Calculated properties

Task: estimate the HISS result for ZrIrNiSi2 (I-4m2) (on the lattice of ZrCoNiSi2).
Answer: calculated bandgap energy 0.00 eV